Simulation summary

## ordered W0.5Mo0.5Ge0.25Si1.75 (space group P4mm, #99), neutral germanium on the molybdenum site (Ge(Mo)) (next to 10 Si), relative to the pure elements, supercell of 48 atoms
HSE06 results
remark: doubtful: it includes the strain energy of another functional's geometry
E_f: 6.85 eV

## ferroelectric LiNbO3 (space group R3c), Ru substituting for Li, 12.5% Ru
r²SCAN results
unit-cell parameter a: 5.099 Å
unit-cell parameter c: 14.07 Å
average distance from the dopant site to its 6 nearest neighbors: 2.103 Å
ΔV/V (per-atom volumes): 0.010 %

## AlGaInSb3 (space group Cm, #8)
GW (G0W0 from r2SCAN) results
computed largest spacing between adjacent energy levels near the Fermi level: 1.021 eV
computed gap between the highest occupied and lowest unoccupied levels: 1.021 eV

## In3Tl5Te4 (space group P3m1, #156)
r²SCAN results
energy relative to the composition-weighted average of In2Te and Tl2Te in their P-3m1 forms: 5.566 meV atom⁻¹

## LuScB2O6 (space group R-3), neutral Sc vacancy, 40-atom cell
mBEEF results
total magnetic moment per cell: 3 μ_B
largest on-site spin moment: 0.328 μ_B

## LaSeCl (space group Pnma, #62), (100)-oriented surface, film thickness 11.3 Å
r²SCAN results
electron affinity: 4.30 eV

## Al2PdPtLa (space group P4/nmm, #129), neutral aluminum monovacancy (V(Al)) (5-fold site), 30-atom supercell
r²SCAN results
mean outward displacement of first-shell atoms from the defect site: -0.077 Å
largest host-atom relaxation distance: 0.224 Å

## WTi2Ge2 (space group P4/mbm, #127)
PET-OMat-S (machine-learned potential) results
ΔHf: -0.48 eV atom⁻¹

## cubic barium disilicide, gallium at the silicon position (Ga(Si)), on 1 of 16 sublattice sites
HSE06 results
remark: doubtful
substitution energy: 0.04 eV

## titanium aluminide (space group P3m1, #156), neutral aluminum on the titanium site (Al(Ti)) (site 5 of 5), 40-atom supercell
PBEsol results
density of states within about 0.4 eV of the Fermi energy: 0.868 states/eV per atom

## Sn2TeSe (space group P4/mmm)
HISS results
volume per atom: 29.6 Å³/atom

## NiBaO2 (space group Cmcm, #63), indium at the nickel position (In(Ni)), on 1 of 8 sublattice sites
HSE06 results
computed gap between the highest occupied and lowest unoccupied levels: 1.526 eV
total magnetic moment per cell: 1 μ_B
largest on-site spin moment: 0.554 μ_B

## ScZrTi2P2 (space group I4mm), (100) surface, 7.3 Å film
r²SCAN results
average nearest-neighbor distance: 2.615 Å
extent of the slab's atomic coordinates along the surface normal: 5.874 Å
minimum atomic pair distance r_min: 2.557 Å

## IrLaGe2, (001) slab, thickness t ≈ 9 Å
r²SCAN results
work function φ: 4.05 eV

## TaZr3Ca4N8 (space group R-3m, #166), oxygen at the nitrogen position (O(N)) (next to 3 Ca and 3 Zr), on 1 of 16 sublattice sites
HSE06 results
substitution energy: -2.48 eV

## GaZnAg2Ca4 (space group R-3m, #166), cadmium at the silver position (Cd(Ag)), on 1 of 8 sublattice sites
r²SCAN results
density of states within about 0.4 eV of the Fermi energy: 0.576 states/eV per atom

## Al3Pt2 (space group P-3m1, #164), gallium at the platinum position (Ga(Pt)), on 1 of 18 sublattice sites
OFR2 results
remark: doubtful: it includes the strain energy of another functional's geometry
substitution energy: 2.67 eV

## InSiTe3, neutral indium monovacancy (V(In)) in a sheet, 30-atom supercell
r2SCAN+D3(BJ) results
work function φ: 5.67 eV

## Mg3IrGa3Ge2 (space group P-62m), (10-10) surface, 17.7 Å film
MGGAC results
density of states within about 0.2 eV of the Fermi energy: 0.344 states/eV per atom

## AuLaOS (space group Cmme, #67)
r²SCAN results
unit-cell parameter a: 5.858 Å
cell parameter along the b axis: 5.871 Å
unit-cell parameter c: 9.090 Å

## InAu3Y3Mg2 (space group Cm, #8), gallium at the gold position (Ga(Au)) (next to 2 In, 4 Mg and 3 Y), on 1 of 9 sublattice sites
PBEsol results
substitution energy: 0.68 eV

## ordered In0.4Ga0.6P0.8As0.2 (space group Cm, #8), (010)-oriented surface, film thickness 6.0 Å
LDA results
electron affinity: 4.95 eV

## ZnNiPtTi (space group I-4m2, #119)
optB88-vdW results
density of states within about 0.4 eV of the Fermi energy: 0.665 states/eV per atom

## Ga5InP4As2 (space group C222, #21), neutral interstitial gallium (Ga(i)), 24-atom supercell
r²SCAN results
largest host-atom relaxation distance: 0.120 Å